DFT results

CeCo3Ni2 (space group P6/mmm); r2SCAN; compression modulus 151 GPa
WLiS2 (space group P21/m); r2SCAN; compression modulus 90 GPa
U2RbO6 (space group Cmcm); r2SCAN; compression modulus 93 GPa
Al2TlAsO6 (space group P312); r2SCAN+rVV10; compression modulus 84 GPa
BaIn2As2 (space group P63/mmc); r2SCAN+rVV10; compression modulus 50 GPa
V2SrO6 (space group Pmn21); r2SCAN+rVV10; compression modulus 14 GPa
ThPO4Cl (space group P21/c); r2SCAN+rVV10; compression modulus 81 GPa
Be12Ni2C3 (space group I4/mmm), no spin; r2SCAN; compression modulus 183 GPa
CoZrH3 (space group Cmcm), no spin; PBE; compression modulus 156 GPa
Al2LiSbO6 (space group Pmn21); r2SCAN; compression modulus 183 GPa
NaRuP (space group P4/nmm), no spin; r2SCAN; compression modulus 75 GPa
Co2FeHf (space group Fm-3m); r2SCAN; compression modulus 168 GPa
BiK (space group P21/c); r2SCAN+rVV10; compression modulus 15 GPa
NpAu2Ge2 (space group C2/m); r2SCAN; compression modulus 97 GPa
ZrV2Be2B2 (space group Cmmm); r2SCAN; compression modulus 172 GPa
Si2ON2 (space group Pbca); PBE; compression modulus 167 GPa
ReMoB4 (space group P-6m2); r2SCAN; compression modulus 324 GPa
Cs2Li2TiSe4 (space group P42/mcm); r2SCAN+rVV10; compression modulus 21 GPa
Al4PdEu (space group Cmcm); r2SCAN; compression modulus 80 GPa
Ni3Pd3In2Si (space group P-62m); r2SCAN; compression modulus 144 GPa
W9B4P4 (space group P-4m2); r2SCAN; compression modulus 296 GPa
Al2ZnBeRh4 (space group I4/mmm); r2SCAN; compression modulus 213 GPa
In2Lu4O (space group I4/mmm); r2SCAN; compression modulus 78 GPa
SnFeCu2S4 (space group I-42m); r2SCAN; compression modulus 76 GPa